Computed values

PdMg in P4/mmm
functional: PBEsol
remark: doubtful
average Fermi velocity: 7.866 10⁵ m/s

Co<sub>2</sub>OS in P-6m2, hexagonal
functional: BLYP
average Fermi velocity: 1.780 10⁵ m/s

TaNbP2 in P3m1
functional: WC
average Fermi velocity: 2.201 10⁵ m/s

Al<sub>2</sub>Cu in P-3m1, trigonal, +2% biaxial strain in the (0001) plane
functional: WC
remark: doubtful
average Fermi velocity: 9.896 10⁵ m/s
E<sub>strain</sub>: 6.630 meV/atom

CsCl-type LiAg in Pm-3m, cubic
functional: r2SCAN+rVV10
remark: doubtful
average Fermi velocity: 9.404 10⁵ m/s

WC-type VN
functional: PBEsol
average Fermi velocity: 2.535 10⁵ m/s

FePt<sub>2</sub>Ni in P4/mmm, tetragonal
functional: vdW-DF-C09
remark: doubtful
average Fermi velocity: 3.170 10⁵ m/s

rock salt CeO, -1.5% biaxial strain in the (111) plane, other dimensions held
functional: PBE
average Fermi velocity: 1.337 10⁵ m/s

Cu<sub>3</sub>Co in Cmmm, orthorhombic, on the lattice of Fe3Co
functional: LDA
average Fermi velocity: 3.791 10⁵ m/s
spin polarisation in the vicinity of the Fermi level: -49.50 %
maximum spin magnetic moment on a single atom: 1.360 Bohr magnetons

epsilon-TiH<sub>2</sub>
functional: PBE
remark: doubtful
average Fermi velocity: 2.426 10⁵ m/s

CdSiSb<sub>2</sub> in P4/mmm, tetragonal, on the lattice of ZnSiSb2
functional: WC
remark: doubtful
average Fermi velocity: 9.732 10⁵ m/s

PdCd<sub>3</sub> in Pm-3m, cubic
functional: PBEsol
average Fermi velocity: 11.76 10⁵ m/s
shear modulus (VRH average): 30.29 GPa
VRH Young's modulus: 83.02 GPa
c<sub>11</sub>: 126.4 GPa
c<sub>12</sub>: 96.84 GPa
c<sub>44</sub>: 48.81 GPa